First-principles data

DFT (LDA) run on Pd5SnSe2 (space group I4/mmm), sheet, 1 layer (remark: doubtful: it includes the strain energy of another functional's geometry) finished: formation energy = -0.4 eV/atom
r²SCAN+D3(BJ)-ATM run on trigonal Mg3Nb6O11 (space group P-3m1, #164), arsenic substitutional on oxygen (next to 1 Mg and 3 Nb), 1 in 22 finished: substitution energy = 6.3 eV
hybrid DFT (HSE06) run on (001)-oriented filled beta-Mn-type Mo3Pt2N surface, 6.8 Å film (remark: doubtful: it includes the strain energy of another functional's geometry) finished: surface energy = 2.9 J/m2
HSE06+D3 run on GaSF (space group Pnnm), sheet, 4 layers finished: cleavage energy = 0.3 J/m2
hybrid DFT (HSE06) run on (001)-oriented orthorhombic Rh4Pd surface (space group Immm, #71), 20.2 Å film finished: work function = 4.6 eV
DFT-PBEsol run on NiGe4 (space group P4/nbm), (101) surface, 7.6 Å film finished: computed band gap = 0.0 eV
PBEsol+SOC run on monoclinic NiVO4 (space group C2/c, #15) finished: largest spin moment on one atom = 0.720 μB, largest orbital moment on one atom, in size = 0.071 μB
DFT (r2SCAN) run on (010)-oriented monoclinic IrSnTe4 surface (space group C2/m, #12), 8.2 Å film finished: computed band gap = 0.0 eV
DFT (r2SCAN) run on LaCu7O12 (space group Im-3) finished: density of states within about 0.4 eV of the Fermi level = 0.378 states/eV per atom
PBEsol+DMFT run on RuIr3Co, (001) slab, about 10 Å thick (on the ordered crystal's own axes), with Ni for the outermost Ir finished: largest lasting moment of a d shell in the paramagnet = 0.557 μB, largest instantaneous moment of a d shell = 1.667 μB, mass enhancement of the quasiparticles = 1.596
r²SCAN+rVV10 run on (110)-oriented tetragonal Hf3Mn2Pd surface (space group P4/mmm, #123), 9.0 Å film (remark: doubtful: the cells may differ in a second way, such as a distortion that only some of them made, so their differences needn't come from the stated change) finished: work function = 4.2 eV
DFT (r2SCAN) run on trigonal Cd3ZnS2Te2 (space group P3m1, #156), neutral missing cadmium atom (site 3 of 3), 32-atom cell, from the pure elements (remark: doubtful) finished: formation energy = 3.0 eV
hybrid DFT (HSE06) run on Y3RhGa3Sn2, (10-10) slab, about 12 Å thick (on the ordered crystal's own axes) finished: density of states within about 0.2 eV of the Fermi level = 0.359 states/eV per atom
DFT (r2SCAN) run on (11-20)-oriented trigonal BaGeOsO6 surface (space group P312, #149), 10.3 Å film finished: electron affinity = 5.0 eV
MACE-MPA-0 (machine-learned potential) run on tetragonal CePtSi (space group I41md, #109) finished: volume = 21 Å³/atom
rSCAN run on MgCd4S5 (space group I-4m2) (remark: doubtful: it includes the strain energy of another functional's geometry) finished: formation energy = -1.0 eV/atom
DFT (r2SCAN) run on HfGe2 (space group C2/c), As substituting for Ge (6-fold site), 1 in 20 finished: lattice constant a = 3.794 Å, lattice constant b = 15.06 Å, lattice constant c = 3.750 Å, mean distance from the doped site to its 6 nearest neighbours = 2.724 Å, change in volume per atom = 0.344 %
r²SCAN+rVV10 run on hexagonal TaW2MoSe8 (space group P-6m2, #187), neutral missing selenium atom (site 2 of 4), 36-atom cell finished: mean outward shift of the defect site's first shell of neighbours = -0.070 Å, largest shift of a host atom = 0.076 Å
TM run on Fr2TlRhF6 (space group Fm-3m) (remark: doubtful: it includes the strain energy of another functional's geometry) finished: formation energy = -2.2 eV/atom
hybrid DFT (HSE06) run on orthorhombic HfSnO4 (space group Cmmm, #65) finished: computed band gap = 4.1 eV
r²SCAN+rVV10 run on tetragonal Y2GaSi2 (space group P4/mbm, #127), copper substitutional on gallium, 1 in 6 finished: density of states within about 0.4 eV of the Fermi level = 0.324 states/eV per atom
LAK run on Ba2TiO4 (space group P21/c), Br substituting for O (site 1 of 4), 1 in 16 finished: net spin moment of the cell = 1 μB, largest spin moment on one atom = 0.598 μB
DFT (r2SCAN) run on ScAg8Zn2 (space group C2/m), (110) surface, 7.9 Å film finished: computed band gap = 0.0 eV
BLYP run on β-Sr2SiO4 (space group P21/c, #14), ruthenium substitutional on strontium (17-fold site), 1 in 8 (remark: doubtful: the run may have ended in a false, metastable or unconverged electronic or spin state) finished: net spin moment of the cell = 2 μB, largest spin moment on one atom = 1.662 μB
SG4 run on tetragonal Sc2Rh5AlB2 (space group P4/mbm, #127), neutral missing rhodium atom (4-fold site), 40-atom cell, from the pure elements (remark: doubtful: it includes the strain energy of another functional's geometry) finished: formation energy = 3.1 eV
DFT (r2SCAN) run on Ti3Pd4 (space group R-3), neutral Ti vacancy, 28-atom cell, Pd-rich finished: formation energy = 0.2 eV
DFT (r2SCAN) run on Ni2AgIn (space group P-3m1), (10-10) surface, 14.6 Å film finished: mean distance to the nearest neighbour = 2.511 Å, distance between the film's outermost nuclei = 13.29 Å, shortest distance between two atoms = 2.402 Å
MACE-MPA-0+D3(BJ) (machine-learned potential) run on triclinic Au4In4Te3Se5 (space group P1, #1) finished: shear modulus (Hill average) = 9.98 GPa, Young's modulus (Hill average) = 26.78 GPa, highest zone-centre vibration of the computed cell = 223.3 cm⁻¹, energy of mixing from AuInTe2 and AuInSe2 in the I-42m structure = -0.489 meV/atom, Poisson's ratio (Hill average) = 0.341, longitudinal speed of sound in a polycrystal = 2.433 km/s
hybrid DFT (HSE06) run on tetragonal SbVO4 (space group I41/a, #88) finished: computed band gap = 2.3 eV
DFT (r2SCAN) run on monoclinic ordered MoSe0.5Te1.5 (space group P2/m, #10) finished: hole mass (harmonic mean over directions) = 1.951 m_e
DFT (LDA) run on HfZrTaSe6 (space group Cm) (remark: doubtful: it includes the strain energy of another functional's geometry) finished: formation energy = -1.1 eV/atom
DFT-PBEsol run on tetragonal Y4Rh (space group I-42d, #122), cobalt substitutional on rhodium, 1 in 6 finished: density of states within about 0.4 eV of the Fermi level = 1.184 states/eV per atom, spin polarisation near the Fermi level = 0.86 %, largest spin moment on one atom = 0.039 μB